At the transition-state theory on rev-vdW-DF2//r²SCAN+rVV10 level, the reaction O-H* + HfCp(NMe2)3 → O-Hf(C5H5)(NMe2)2* + HNMe2 (HfCp(NMe2)3 = (cyclopentadienyl)tris(dimethylamido)hafnium) at a full inhibitor layer of benzotriazole (bound by benzotriazole + OH* → C6H4N3* + H2O; 2.1 per nm²), less one molecule per cell, on OH-terminated amorphous SiO2 (4.1 OH nm⁻²) (1.45 nm² surface unit cell, gas-phase pressure of 10 Pa) (remark: not checked against measurements; from a constrained structure, not a true saddle; one patch of a glass that a learned potential made; the reference layer relaxed to a lower form; the slab has a lower form; with estimated vibrations) shows a log₁₀ of the net reaction rate per surface site (s⁻¹) at 150 °C, side reactions ignored of 3.3, a log₁₀ of the net reaction rate per surface site (s⁻¹) at 250 °C, side reactions ignored of 1.7 and a log₁₀ of the net reaction rate per surface site (s⁻¹) at 350 °C, side reactions ignored of 0.7.
According to PBEsol on HSE06 geometries, Mn on Ga's site in InGaZnO4 in P2/m (Ga and Zn ordered in rows, charge +1, spin 3/2, about Cs symmetry, nucleus: In with 6 O at 2.15 to 2.33 Å, 3.65 Å from the atom with the most spin) (remark: the isotropic part lacks core polarization) has an indium-115 isotropic HFC constant of 11.9 MHz and a ¹¹⁵In dipolar hyperfine coupling T (A∥ = A_iso + 2T) of 1.22 MHz.